Computed values

Sr in Pm-3m, #221 (treated as non-magnetic) was studied in DFT-r2SCAN, where its crystal density equals 2.50 g/cc, its E_coh per atom equals 1.75 eV/atom and its electronic DOS g(EF) equals 1.538 per eV per atom. As measured, Sr (Fm-3m) has a cohesive energy of 39.7 kcal/mol (heat of sublimation). As measured, Sr (α, fcc, Fm-3m) has a density of 2600 kg/m³, or 2.6 g/cm³ (293 K).
Mn3Al2B2 in Cmmm, #65 (treated as non-magnetic) was studied in DFT-r2SCAN, where its shear modulus G equals 144 GPa and its elastic modulus (E) equals 356 GPa.
NaHf2N3(001) surface in Cmcm, #63 was studied in DFT-r2SCAN, where its ionisation energy equals 4.30 eV.
Within DD-r2SCANH with spin-orbit coupling, Ga4AsP3 in P-43m, #215 is found to have a smallest vertical gap relative to the band gap Eg, both from DD-r2SCANH of 0.00 eV.